Formula, Space group, System, Functional, Remark, Result
trigonal Pt2Al3, P-3m1, "point defect O_i, one host Pt atom pushed out of its lattice position", r2SCAN, -, relaxation volume (180-site supercell) 1.5 Å³; distance from the defect atom to the nearest Al atom 1.86 Å; Bader charge of the O defect atom -1.83 e
β-Ga2O3, -, "Hf_Ga–Be_Ga complex, most favourable atomic arrangement for each defect charge", r2SCAN, not checked against measurements, "relaxation volume (charge +1, Fermi level at the valence band top) 0.7 Å³; relaxation volume (charge +1, Fermi level at the conduction band bottom) 7.9 Å³"
cubic CaF2, Fm-3m, "V_Ca–Cd_Ca complex, ground-state configuration along the migration path", HSE06, a rival form or path lies close; not checked against measurements, "relaxation volume (charge -2, Fermi level at the valence band top) 17.7 Å³; relaxation volume (charge -2, Fermi level at the conduction band bottom) -6.7 Å³"
tetragonal GeO2, -, "Ga_Ge–Al_Ge complex, most favourable atomic arrangement for each defect charge", r2SCAN, the pair may not be bound; not checked against measurements, "relaxation volume (charge -2, Fermi level at the valence band top) 3.7 Å³; relaxation volume (charge -2, Fermi level at the conduction band bottom) -12.8 Å³; slope of the formation energy with tensile biaxial strain in the (001) plane (charge -2, Fermi level at the valence band top) -76 meV/%; slope of the formation energy with tensile strain under uniaxial stress along [100] (charge -2, Fermi level at the valence band top) -20 meV/%"
hexagonal Ti2AlC, P6_3/mmc, "chlorine trapped by the aluminum vacancy, Cl with 6 Ti and 6 Al neighbors", r2SCAN, "rough, from a coarse k-mesh", relaxation volume -0.1 Å³
wurtzite ZnO, P63mc, "Na on Zn's site next to Na on Zn's site, in its lowest form at each charge", HSE06, not checked against measurements, "relaxation volume (charge -1, Fermi level at the valence band top) 12.0 Å³; relaxation volume (charge -1, Fermi level at the conduction band bottom) 9.4 Å³; slope of the formation energy with tensile biaxial strain in the (001) plane (charge -1, Fermi level at the valence band top) -144 meV/%; slope of the formation energy with tensile strain under uniaxial stress along [100] (charge -1, Fermi level at the valence band top) -41 meV/%"
rhombohedral perovskite LaAlO3, -, "point defect Sc_Al, most favourable atomic arrangement for each defect charge", HSE06, "rough, as the host's stress is far from linear; not checked against measurements", "relaxation volume (charge +1, Fermi level at the valence band top) 13.4 Å³; relaxation volume (charge +1, Fermi level at the conduction band bottom) 11.9 Å³"
zinc-blende GaP, F-43m, "Te_P–Mg_Ga complex, most favourable atomic arrangement for each defect charge", r2SCAN, not checked against measurements, "relaxation volume (charge 0) 21.6 Å³; slope of the formation energy with tensile biaxial strain in the (001) plane (charge 0) -136 meV/%; slope of the formation energy with tensile strain under uniaxial stress along [110] (charge 0, minimum over orientations) -77 meV/%; slope of the formation energy with tensile strain under uniaxial stress along [110] (charge 0, maximum over orientations) -57 meV/%"